Ta$_{3}$NbN$_{4}$ (Cmm2, no. 35) by PET-MAD-S 1.6+D3(BJ) (machine-learned potential) → incompressibility 276 GPa
L12 FePd3 (Pm-3m), (111) surface, 4.4 Å film by DFT (PBEsol) → net magnetization 1.04 μB/atom
HfNb5N6 (P-6m2) by SevenNet-l3i5 (machine-learned potential) → incompressibility 299 GPa
Ga$_{4}$AlP$_{5}$ (R3m, no. 160) by PET-OMat-S (machine-learned potential) (remark: without LO-TO splitting) → highest Γ-point phonon frequency 442 1/cm
GeSi$_{15}$ (Amm2, no. 38), phosphorus substituting for silicon (site 4 of 8), on 1 of 30 sublattice sites by DFT (PBEsol) → lattice parameter a 7.700 Å, b 7.701 Å, cell length c 10.82 Å, average nearest-neighbor distance at the 4-coordinate dopant site 2.346 Å, relative change in mean atomic volume -0.796 %
FeB4 (Pnnm) by DFT-LDA (remark: doubtful) → near-Fermi-level density of states (DOS, window half-width ≈ 0.4 eV) 0.312 states/eV per atom
IrTe2 (Pa-3), (001) surface, 6.5 Å film by PET-OMat-S (machine-learned potential) → surface energy σ 0.38 J/m^2
Y$_{2}$InCu (P4/mmm, no. 123) by rVV10 → average volume per atom 24.5 Å³ per atom
Sc$_{2}$AlN$_{3}$ (Cmcm, no. 63) by LAK (remark: doubtful: it includes the strain energy of another functional's geometry) → ΔE$_{f}$ -1.70 eV/atom
monoclinic GaTe by DFT-LDA → calculated bandgap 0.86 eV [experimental value: band gap = 1.8 eV (layered, 0 K)]
WMo$_{2}$Ni$_{2}$ (C2/m, no. 12), (1 0 0) surface, 4.0 Å slab by DFT (PBE) → calculated bandgap 0.00 eV
BeTe (F-43m) by PBE+D3(BJ) → average electronic part of the relative permittivity 7.540, n$_{∞}$ (orientational average) 2.746, birefringence (n$_{e}$ − n$_{o}$) 0.000 [experimental value: electronic permittivity = 7 (zinc blende, 298 K, infrared reflection), refractive index = 2.65 (at 589 nm)]